Computed values

- orthorhombic CaCrP (Pnma, no. 62): r2SCAN calculated band gap 0.32 eV
- tetragonal Cs₂SrI₄ (I-42d, no. 122): r²SCAN+rVV10 calculated band gap 3.99 eV